Si4O5N2 layer on the (001) surface of silicon, mean line of the regular Si atoms inside the amorphous Si4O5N2 in a stack
functional: HSE06 ΔSCF
remark: one small model of the interface; includes this model's interface dipole
Si 2p binding energy relative to the Si valence band maximum, calibrated to one measured line: 102.80 eV

amorphous Y2O3/amorphous SiO2 heterostructure, mean line of the regular Si atoms inside the amorphous SiO2 in a stack
functional: PBEsol ΔSCF on HSE06 geometries
remark: one small model of the interface
Si 2p core-level binding energy referenced to the a-Y2O3 VBM (calibrated against one experimental line): 101.83 eV

ZrO2 on SiO2/Si(001), mean line of the regular Si atoms inside the amorphous SiO2 on the channel's upper face in a stack
functional: HSE06 ΔSCF
remark: one small model of the interface; includes this model's interface dipole
Si 2p binding energy relative to the Si valence band maximum, calibrated to one measured line: 102.83 eV

metal-insulator-metal stack of monoclinic (010) HfO2 with (001) TiN electrodes and an additional oxygen dose of 3.7 × 10¹⁴ atoms/cm², added Si atom (bonded to 1 O at 1.67 Å and 3 N at 1.76 to 1.84 Å; 0.4 Å outside the electrode's outer plane) at Si on Ti's site (0.4 Å outside the electrode's outer plane) in a stack
functional: r2SCAN ΔSCF
remark: atoms' shifts narrowly missed their lab check; one small model of the interface; the oxide's binding energies are probably too high
XPS binding energy of Si 2p with respect to the Fermi level, calibrated to a single experimental line: 101.62 eV

amorphous SiO2 sandwiched between Mo(110) electrodes with 1.8 additional O atoms/nm², mean line of the regular Si atoms 3 to 5.5 Å from the metal in the amorphous SiO2 in a stack
functional: LAK ΔSCF on r2SCAN geometries
remark: one small model of the interface; the stack has a lower, rebuilt form; the oxide's binding energies are probably too high
XPS binding energy of Si 2p with respect to the Fermi level, calibrated to a single experimental line: 103.87 eV

amorphous InGaZnO4 with an amorphous SiO2 overlayer (model #2), mean line of the regular Si atoms inside the amorphous SiO2 in a stack
functional: PBEsol ΔSCF on HSE06 geometries
remark: one small model of the interface
Si 2p core-level binding energy referenced to the a-InGaZnO4 VBM (calibrated against one experimental line): 101.47 eV

single-layer MoS2 with an amorphous SiO2 overlayer, mean line of the regular Si atoms inside the amorphous SiO2 in a stack
functional: HSE06 ΔSCF on HSE06+D3(BJ) geometries
remark: one small model of the interface
core-level Si 2p binding energy (from the valence band maximum of monolayer MoS2, calibrated to one measured line): 102.32 eV

HfO2/nitrided SiO2 on Si(001), mean line of the regular Si atoms inside the amorphous SiO2 on the channel's upper face in a stack
functional: HSE06 ΔSCF
remark: one small model of the interface; includes this model's interface dipole
Si 2p binding energy relative to the Si valence band maximum, calibrated to one measured line: 102.78 eV

SiO2 layer on the (111) surface of silicon, mean line of the regular Si atoms inside the amorphous SiO2 in a stack
functional: r2SCAN ΔSCF on HSE06 geometries
remark: one small model of the interface; includes this model's interface dipole
Si 2p binding energy relative to the Si valence band maximum, calibrated to one measured line: 103.26 eV

SiO2 on the Si3N4 substrate, mean line of the regular Si atoms inside the amorphous Si3N4 in a stack
functional: HSE06 ΔSCF
remark: one small model of the interface
Si 2p core-level binding energy referenced to the a-Si3N4 VBM (calibrated against one experimental line): 100.42 eV

amorphous SiO2 sandwiched between W(110) electrodes with 1.8 additional O atoms/nm², Si atom (bonded to 3 O at 1.66 to 1.78 Å and 1 W at 2.56 Å; 2.2 Å into the amorphous SiO2 from the electrode's outer plane) in a stack
functional: r2SCAN ΔSCF
remark: atoms' shifts narrowly missed their lab check; one small model of the interface; the stack has a lower, rebuilt form; the oxide's binding energies are probably too high
XPS binding energy of Si 2p with respect to the Fermi level, calibrated to a single experimental line: 101.27 eV

GaN/SiO2 heterostructure formed on the polar surfaces of GaN, mean line of the regular Si atoms inside the amorphous SiO2 in a stack
functional: PBEsol ΔSCF on HSE06 geometries
remark: one small model of the interface
Si 2p core-level binding energy with respect to the valence band maximum of GaN, calibrated against one experimental line: 101.28 eV